First-principles data

[hybrid DFT (HSE06)] Al2AgNaF8 (P21/m): magnetic moment = 0.00 μB/atom
[DFT (r2SCAN)] Hg2AgBa2RbSe2S2F2 (C2/m): magnetic moment = 0.00 μB/atom
[DFT (r2SCAN)] Ir3Ni6FeMn2 (P-3m1): magnetic moment = 1.18 μB/atom
[DFT (r2SCAN)] Ag11ScRuO16P3 (P1): magnetic moment = 0.00 μB/atom
[DFT (r2SCAN)] Bi2Mo3O12 (Pbcn): magnetic moment = 0.00 μB/atom
[DFT (r2SCAN)] ordered Mg0.5Zn0.5O (I-42d): magnetic moment = 0.00 μB/atom
[DFT (r2SCAN)] Ba6V12O37 (P1): magnetic moment = 0.00 μB/atom
[r2SCAN+rVV10] BiTlCs2Se3 (P-1): magnetic moment = 0.00 μB/atom
[DFT (r2SCAN)] NbY3O7 (C2221): magnetic moment = 0.00 μB/atom
[r2SCAN+rVV10] Al15Cu3TeS23 (P1): magnetic moment = 0.00 μB/atom
[r2SCAN+rVV10] CuGaTe2 (Pna21): magnetic moment = 0.00 μB/atom
[SCAN] Hg2Sb2O7 (Fd-3m): magnetic moment = 0.00 μB/atom
[DFT (r2SCAN)] Al4Nd5Ca2NaO16 (Pmm2) (remark: 4f moments left out): magnetic moment = 0.00 μB/atom
[DFT (r2SCAN)] BeAg11Mg4 (Cmcm): magnetic moment = 0.00 μB/atom
[PBE0] ZnTiO3 (Imma): magnetic moment = 0.00 μB/atom
[DFT (r2SCAN)] spinel In5AgS8: magnetic moment = 0.00 μB/atom